Simulation summary

Crystal	Space group	System	Functional	Remark	Result
tetragonal TaNbGeSi3	P4mm	-	HSE06	-	calculated band gap 0.0 eV
orthorhombic TiNb2Mo3	Cmm2	+3.6% (100) biaxial strain	r2SCAN	-	lowest optical phonon at the zone centre (negative if imaginary) 59.17 cm⁻¹
L21 Co2FeSi	-	-	AM05	-	lowest optical phonon at the zone centre (negative if imaginary) 222.3 cm⁻¹
NiAs-type ScTe	-	-2% (11-20) biaxial strain	MACE-MPA-0 (machine-learned potential)	-	volume 25 Å³/atom
hexagonal ZrNbAl4	P6/mmm	-	RPA@r2SCAN	-	formation energy -0.3 eV/atom
rhombohedral CaCd2Zn2Se5	R3m	-	optB88-vdW	doubtful: it includes the strain energy of another functional's geometry	formation energy -0.8 eV/atom
LuCuSnS3	P21/m	-	PET-OMAD-S (machine-learned potential)	-	formation energy -1.0 eV/atom
tetragonal Ag2MnPbTe4	I-42m	-	r2SCAN	-	magnetic moment 0.5 μB/atom